Simulation summary

crystal; space group; method; lightness (L*); CIELAB a* (+ red, − green); CIE 1976 b* coordinate; C* (CIELAB color)
HfTiCoCu; F-43m; r2SCAN; 72; 1; 9; 9
MgPt7; Fm-3m; r2SCAN; 89; 1; 7; 7
LaYAgAu; Amm2; r2SCAN; 80; 1; 15; 15
CuTa2Se6; C2/m; r2SCAN+rVV10; 67; 3; 6; 6
Ir5AuZn6; Immm; r2SCAN; 78; 0.00; 2; 2
CaCuAgGe2; I-4m2; r2SCAN; 69; -1; -4; 4
MnNiPtAl; I-4m2; r2SCAN; 75; 3; 3; 4
Sr2Au3Ga5; Ibam; r2SCAN; 85; -2; 7; 8
Ca3ZnGa2; Cmmm; r2SCAN; 82; 3; 4; 5
Sc2Ni2Cu; P4/mbm; r2SCAN; 81; 1; 3; 3
Y2Pt2Zn; Immm; r2SCAN; 78; 0.00; 15; 15
Sc2NiAs2; P63/mmc; r2SCAN; 71; -3; 0.00; 3
Ti7NbN8; Fm-3m; r2SCAN; 91; -5; 36; 37
Ba3In2Al3; P63/mmc; r2SCAN; 76; 2; 0.00; 2
SrPd2As; Pnma; r2SCAN; 71; 2; -3; 3
BaCa2Ga4; Immm; r2SCAN; 72; 3; 4; 5
Y6RhSe3S2; C2/m; r2SCAN; 62; 9; 7; 11
NaCl-type YbS; -; r2SCAN; 49; 7; 8; 10
Ag2ZnAlSe4; I-4; r2SCAN+rVV10; 43; -1; -9; 9
Ru2TiGa; P4/mmm; r2SCAN; 78; -3; -4; 5
Sc6Cu5Au; Cmmm; r2SCAN; 68; 9; 13; 16
Na2Sr2Tl; I4/mmm; r2SCAN; 85; 0.00; 12; 12
Mg4Rh2Cu; R-3m; r2SCAN; 84; -1; 5; 6
TaVCo2; P4/mmm; r2SCAN; 77; 0.00; -3; 3
Rh4Ir4Pt; I4/mmm; r2SCAN; 91; -1; 2; 2
Sr2PtGe3; Fmmm; r2SCAN; 70; -4; 0.00; 4
La2Pd4GaP3; P-4m2; r2SCAN; 70; 4; -1; 4
MgTiPd; P4/nmm; r2SCAN; 84; -3; 1; 3
Ca5Pd4In; P4/mmm; r2SCAN; 84; 0.00; 13; 13
ScPtZn3; P21/m; r2SCAN; 80; 2; 3; 4
La4AsTe3; Cmmm; r2SCAN+rVV10; 51; -7; -6; 9
Bi2InO6; P321; r2SCAN; 48; 11; -4; 12